At the HSEsol level, Y$_3$Ru$_2$Al$_9$ (space group Immm) shows a mean density of states in a window of roughly ±0.4 eV centred on E$_F$ of 0.312 states/eV per atom.
At the HSE level, the (100) surface of Hf6C3N2O (space group C2/m) (13.7 Å film) shows a computed band-gap energy of 0.00 eV.
At the r2SCAN+rVV10 level, Cr$_3$CoTe$_8$ (space group C2/m) shows an average layer-to-layer distance of 6.006 Å.
According to rMS-RPBEl, S substituting for P in AsP (space group R-3m) (1 in 26) has a mean density of states in a window of roughly ±0.4 eV centred on E$_F$ of 0.176 states/eV per atom.
According to GGA-PBEsol, a Ba$_2$N$_2$F(010) slab (space group C2/c) (slab thickness = 6.2 Å) has an electron work function of 1.42 eV.
According to GGA-PBEsol, a Nb atom occupying a Ta lattice site (site 2 of 3) in Ta$_5$Rh (space group P4/mmm) (substitution level 1/20) has a ΔE$_{sub}$ of 0.09 eV.
According to GGA-PBEsol, a (100) film of La$_5$Ir$_2$Zn$_5$ (slab thickness of about 12 Å, indexed in the ordered cell, La atoms nearest the surface replaced with Nd) has a mean density of states in a window of roughly ±0.2 eV centred on E$_F$ of 1.428 states/eV per atom, a spin polarisation of the electronic states near the Fermi level of 41.79 % and a largest on-site spin moment of 3.462 μB.
At the MS-PBEl level, the (110) surface of YbGa (space group Pm-3m) (10.0 Å film) shows an electron work function of 3.00 eV.
At the GGA-PBEsol level, a Mn atom occupying a Cu lattice site in Au$_2$CuSn$_3$ (space group P2$_1$/m) (substitution level 1/4) shows a mean density of states in a window of roughly ±0.4 eV centred on E$_F$ of 0.405 states/eV per atom, a spin polarisation of the electronic states near the Fermi level of -11.26 %, a net magnetic moment of the simulation cell (spin only) of 2.712 μB and a largest on-site spin moment of 2.842 μB.
According to HSE12, a PtNiZn$_3$(110) slab (space group C2/c) (slab thickness = 8.2 Å) has a computed band-gap energy of 0.00 eV.
At the mBEEF level, the (110) surface of TiVC (space group I41md) (8.5 Å film) (remark: doubtful: it includes the strain energy of another functional's geometry) shows an E$_{surf}$ of 2.07 J m-2.
At the N12 level, Pt$_6$Ni$_2$Al (space group C2/m) shows a magnetization M of 0.10 μ_B/atom.
According to r2SCAN+D3(BJ)-ATM, an ordered In$_{0.8}$Ga$_{0.2}$P(100) slab (space group I$\bar{4}$) (slab thickness = 9.1 Å) has an EA of 3.41 eV.
According to r²SCAN, a B atom occupying a C lattice site (site 1 of 2) in TaNb$_2$CN$_2$ (space group P3m1) (substitution level 1/8) has a mean density of states in a window of roughly ±0.4 eV centred on E$_F$ of 0.311 states/eV per atom.
According to SevenNet-l3i5 (machine-learned potential), a neutral Mn-on-Hf antisite defect (14-fold site) in ordered Hf$_{1.5}$Zr$_{0.5}$Mn (space group P4/mmm) (24-atom cell, μ$_i$ = μ$_i$(pure element)) has an E$_f$ of 0.37 eV.
At the GGA-PBEsol level, a neutral Cu self-interstitial in RbCu$_2$Br$_3$ (space group Cmcm) (24-atom cell, μ$_i$ = μ$_i$(pure element)) shows an E$_f$ of 2.29 eV.
At the PBEsol+D3(BJ) level, ordered Sn$_{0.5}$Si$_{0.5}$O$_2$ (space group Cmmm) shows a computed band-gap energy of 2.15 eV.
At the GGA-PBEsol level, Ga$_5$N$_2$PAs$_2$ (space group R3m) shows a polycrystalline shear modulus in the Voigt-Reuss-Hill approximation of 43.46 GPa, a Young's modulus (Voigt–Reuss–Hill average) of 112.7 GPa, an elastic stiffness coefficient c$_{11}$ of 144.1 GPa, an elastic stiffness coefficient c$_{12}$ of 68.20 GPa, an elastic stiffness coefficient c$_{13}$ of 52.92 GPa and an elastic stiffness coefficient c$_{33}$ of 200.7 GPa.
According to HSE, S substituting for O in Fr2WOCl5 (space group I4mm) (1 in 4) (remark: doubtful: it includes the strain energy of another functional's geometry) has a ΔE$_{sub}$ of 2.48 eV.
According to TM, the neutral In vacancy in Sc$_2$InAlN$_4$ (space group P4/mmm) (32-atom cell, μ$_i$ = μ$_i$(pure element)) (remark: doubtful: it includes the strain energy of another functional's geometry) has an E$_f$ of 4.08 eV.
At the HSE level, an YSc$_2$Cu(110) slab (space group Cmcm) (slab thickness = 4.2 Å) shows an electron work function of 3.04 eV.
At the LDA level, a TiNi$_4$P$_2$(001) slab (space group P4$_2$/mnm) (slab thickness = 8.8 Å) shows an electron work function of 4.86 eV.
According to r²SCAN, a ZnO(110) slab (space group I4/m) (slab thickness = 11.6 Å) has an ionization energy of 6.03 eV. Experimentally, ZnO (P63mc) has an ionisation energy of 8 eV (approximate).
According to GGA-PBEsol, Ga substituting for In (site 4 of 4) in In4Au3SnBi (space group P3m1) (1 in 16) has a ΔE$_{sub}$ of 0.17 eV.